Within LDA, neutral v_La (next to 1 Sb, 3 Se and 2 Sn) in SnLa4SbSe2 (P2/m) (relative to the pure elements, supercell of 32 atoms) (remark: doubtful: it includes the strain energy of another functional's geometry) is found to have an E_f of 4.08 eV. Within LDA, a neutral In vacancy (next to 2 In and 10 Ti) in Ti5In3 (Cmmm) (32-atom cell, In-rich) (remark: doubtful: it includes the strain energy of another functional's geometry) is found to have an E_f of 3.16 eV. Within r²SCAN, neutral v_N (site 1 of 5) in Zr2Hf6C3N5 (Cm) (relative to the pure elements, supercell of 48 atoms) is found to have an E_f of 3.60 eV. Within PET-OMat-S (machine-learned potential), neutral v_S (site 1 of 2) in Cd3SSe2 (P3m1) (relative to the pure elements, supercell of 36 atoms) is found to have an E_f of 2.74 eV.